Calculated properties

When uranyl oxide (UO$_{3}$) (P6/mmm) is calculated with r²SCAN, the magnetic moment is 0.00 μB per atom. When the (10-11) surface of Ba3PN (P63/mmc) is calculated with r2SCAN+rVV10 (remark: perhaps lowered by a distortion), the surface energy σ is 0.57 J/m^2. We ran r2SCAN+rVV10 on SnAgF$_{7}$ (P$\bar{1}$) and found that its magnetic moment is 0.00 μB per atom. When the (001) surface of PtGeP (Pbca) is calculated with r2SCAN+rVV10, the work function Φ is 5.37 eV.